Calculated properties

We ran r2SCAN meta-GGA on Re2Os7Pt in P-6m2 and found that its E_form is -0.04 eV/atom.
We ran r2SCAN+rVV10 on As1 Mo2 Te4 in P3̄m1 and found that its E_form is -0.26 eV/atom.
When Bi1 Nd1 O6 Te1 in P2₁2₁2₁ is calculated with r2SCAN meta-GGA, the E_form is -1.98 eV/atom.
When Ca1 Ir1 Ru1 in Imma is calculated with r2SCAN meta-GGA, the E_form is -0.23 eV/atom.
We ran r2SCAN+rVV10 on Cs2BaPbF6 in P21/c and found that its E_form is -3.18 eV/atom.
When CaCoRh2O5 in Cmcm is calculated with r2SCAN+U, the E_form is -1.57 eV/atom.
We ran r2SCAN meta-GGA on Mn1 Zn3 in Pnma and found that its E_form is -0.05 eV/atom.
When CuSeO3 in Pnma is calculated with r2SCAN+U, the E_form is -0.86 eV/atom. In the lab, CuSeO3 (orthorhombic, Pbca) shows a formation enthalpy of -431.5 kJ/mol (298 K).